First-principles data

[PBE] H4NiPdS2O10 (P-1): volume per atom = 11 A^3/atom
[PBE] Ir-Rh-Co compound IrRh2Co9 (P-62m): volume per atom = 12 A^3/atom
[PBE] GeSn2SiO8 (Imm2): volume per atom = 11 A^3/atom
[SevenNet-0 (machine-learned potential)] InGaPSb (Pm): volume per atom = 28 A^3/atom